Simulation summary

| crystal | space group | system | theory | remark | azimuthally averaged tensile surface stress [N/m] |
|---|---|---|---|---|---|
| LaZnSbS | R-3m | (10-11) surface, ending in Sb over Zn | r2SCAN+rVV10 | - | 0.3 |
| SrPd5 | P6/mmm | (10-11) surface, ending in half a plane of Pd over Pd and SrPd2 | r²SCAN | - | 1.1 |
| hexagonal TaSi$_2$ | - | (10$\bar{1}$1) surface plane, terminated by half a plane of Si, with Si beneath | r²SCAN | - | 2.5 |
| Mn$_3$Al$_2$Si$_3$ | P$\bar{1}$ | (10$\bar{1}$) surface plane, MnAl-terminated, with Si beneath | r²SCAN | - | 0.6 |
| cubic ZrO2 | Fm-3m | (111) surface, ending in O over Zr | r²SCAN | - | 5.4 |
| FeGe2 | I4/mcm | (101) surface, ending in Ge over Fe | r²SCAN | - | 1.6 |
| ScPdSi | Pnma | (100) surface plane, Sc-terminated, with Pd beneath | r²SCAN | - | 0.2 |
| Sr$_3$Pt$_4$Al$_4$ | I$\bar{4}$3m | (100) surface plane, terminated by 2 Pt, with 2 Al beneath | r²SCAN | - | -0.2 |
| cubic DyCu4Ag(110) surface | F-43m, #216 | top layer a half layer of Cu, then DyCu2Ag | r²SCAN | - | 1.0 |
| AuBe5-type LuCu$_5$ | - | (110) surface plane, terminated by half a plane of Cu, with LuCu$_3$ beneath | r²SCAN | - | 1.2 |
| AlB2-type ScB2 | P6/mmm | (10-10) surface, ending in half a plane of Sc over B | r²SCAN | - | 0.6 |
| Ba(BF$_4$)$_3$ | P6$_3$/m | (10$\bar{1}$0) surface plane, terminated by half a plane of F, with half a plane of F and B beneath | r²SCAN | The work function lies outside the usual range, so it may be wrong | 0.1 |